MnAlP (Pnma) by r2SCAN -> average volume of manganese atoms by Bader partitioning 12.1 Å³, average volume of aluminum atoms by Bader partitioning 7.8 Å³, average volume of phosphorus atoms by Bader partitioning 19.5 Å³